Computed values

r2SCAN+rVV10 gives NaB3O5 in P21/c a modulus of elasticity in shear of 38 GPa and a tensile modulus of 93 GPa.
r2SCAN+rVV10 gives RuCl2F2 in P21/c, No. 14 (remark: the magnetic order is undecided) a magnetic moment of 0.00 Bohr magnetons per atom.
r2SCAN meta-GGA predicts that URuSi in Pnma, No. 62 has an E_form of -0.66 eV atom⁻¹.
r2SCAN meta-GGA gives KSrCeBiO6 in F-43m, No. 216 a volume of 15.7 Å3/atom.
r2SCAN meta-GGA gives LaAgAu in Cmcm, No. 63 a volume of 24.1 Å3/atom.
r2SCAN meta-GGA predicts that Cs4CuO4 in P42/nmc, No. 137 has a volume of 23.9 Å3/atom.
r2SCAN meta-GGA predicts that ThMnNiSi2 in P42/mmc, No. 131 has a theoretical electronic band gap of 0.00 eV.
G0W0 with spin-orbit coupling predicts that CsAuS in Cmcm, No. 63 has a theoretical electronic band gap of 3.29 eV.
r2SCAN+U predicts that Ra2Fe2O5 in I4/mmm, No. 139 has a theoretical electronic band gap of 1.12 eV.
r2SCAN meta-GGA predicts that UNi2B2 in Pmma, No. 51 has an E_form of -0.36 eV atom⁻¹.
DFT (PBE) predicts that NaCrO2 in P63mc, No. 186 has a density of 4.24 g/cc, an energy relative to competing phases of 28 meV atom⁻¹ and a cohesive energy of 4.74 eV atom⁻¹.
DFT (PBE) predicts that Mo5B2P in I4/mcm, No. 140 has a theoretical electronic band gap of 0.00 eV.
HSE06 hybrid DFT gives MoB2O6 in P2, No. 3 a theoretical smallest direct gap of 4.01 eV.
r2SCAN meta-GGA predicts that Zr2Cd4O in P-3m1, No. 164 has a density of 8.06 g/cc, an energy relative to competing phases of 127 meV atom⁻¹, a cohesive energy of 3.43 eV atom⁻¹ and an electronic density of states at the Fermi level N(EF) of 0.46 per eV per atom.
r2SCAN+U predicts that Yb2SnS4 in Cmmm, No. 65 has a total-energy difference between valence configurations (trivalent minus divalent) of 0.44 eV per ion and a volume contraction on going from the divalent to the trivalent state of 7.2 %.
Measurements on YC2 (I4/mmm) find a density of 4.528 g/cm³ (CaC2 type) and a cohesive energy of 6.81 eV per atom (tetragonal, atomization energy from thermochemical data at 298 K). r2SCAN meta-GGA predicts that CaC2-type YC2 has a density of 4.49 g/cc, a cohesive energy of 6.81 eV atom⁻¹ and an electronic density of states at the Fermi level N(EF) of 0.25 per eV per atom.
r2SCAN+U predicts that Cs3CoFeO5 in Cmcm, No. 63 has a density of 4.66 g/cc and an energy relative to competing phases of 68 meV atom⁻¹.
DFT (PBE) gives Rb3LuCl6 in Fm-3m a theoretical smallest direct gap of 4.61 eV.
HSE06 hybrid DFT predicts that Mg2MnAl2N5 in C2, No. 5 has a theoretical smallest direct gap of 2.56 eV.
r2SCAN meta-GGA gives CsLiCd5O6 in Cm, No. 8 a volume of 17.1 Å3/atom.
DFT (PBE) gives HfBe5 in P6/mmm a magnetic moment of 0.00 Bohr magnetons per atom.
r2SCAN meta-GGA gives ZrTi2Sn in P42/mmc a magnetic moment of 0.00 Bohr magnetons per atom.
DFT (PBE) gives NiH in F-43m, No. 216 a volume of 7.0 Å3/atom.
r2SCAN meta-GGA gives RaLaCuSe3 in Cmcm, No. 63 a density of 6.35 g/cc, an energy relative to competing phases of -47 meV atom⁻¹ and a cohesive energy of 4.65 eV atom⁻¹.